DFT results

ordered SrMnSn0.75Ge0.25 (space group I4mm, tetragonal); MACE-MPA-0 (machine-learned potential) (remark: not the ground state; without LO-TO splitting); highest zone-center phonon frequency: 183 cm-1